* β-Ga2O3 in C2/m, Be on Ga's site next to Si on Ga's site, charge +1, spin 1/2, on the Ga site with 4 O at a mean 1.84 Å and the Ga site with 4 O at a mean 1.84 Å, about Cs symmetry, nucleus: Ga with 4 O at 1.83 to 1.89 Å, 4.37 Å from the atom with the most spin: HSE (remark: the isotropic part lacks core polarization) ⁶⁹Ga A-tensor eigenvalue of least magnitude -2.41 MHz, middle principal value of A(⁶⁹Ga) by magnitude -2.86 MHz, ⁶⁹Ga A-tensor eigenvalue of largest magnitude -3.15 MHz
* InGaZnO4 in P2/m, Li on Zn's site next to Mg on Zn's site, Ga and Zn ordered in rows, charge 0, spin 1/2, about C1 symmetry, nucleus: Ga with 5 O at 1.87 to 2.11 Å, 1.91 Å from the atom with the most spin: HSE (remark: the isotropic part lacks core polarization) ⁶⁹Ga A-tensor eigenvalue of least magnitude -80.1 MHz, middle principal value of A(⁶⁹Ga) by magnitude -81.7 MHz, ⁶⁹Ga A-tensor eigenvalue of largest magnitude -84.3 MHz
* rutile TiO2 in P42/mnm, Ga on Ti's site next to a vacancy of O, charge +2, spin 1/2, about C1 symmetry, nucleus: Ga with 5 O at 1.84 to 2.02 Å, part of the defect, 2.02 Å from the atom with the most spin: HSE (remark: the isotropic part lacks core polarization) ⁶⁹Ga A-tensor eigenvalue of least magnitude -56.9 MHz, middle principal value of A(⁶⁹Ga) by magnitude -58.8 MHz, ⁶⁹Ga A-tensor eigenvalue of largest magnitude -63.1 MHz
* GaN, Mn at the Ga position neighboring B at the Ga position, charge 0, spin 2, about C1 symmetry, nucleus: Ga with 4 N at 1.94 to 1.96 Å, 3.24 Å from the atom with the most spin: HSE (remark: the isotropic part lacks core polarization) ⁶⁹Ga A-tensor eigenvalue of least magnitude 12.9 MHz, middle principal value of A(⁶⁹Ga) by magnitude 13.5 MHz, ⁶⁹Ga A-tensor eigenvalue of largest magnitude 16.6 MHz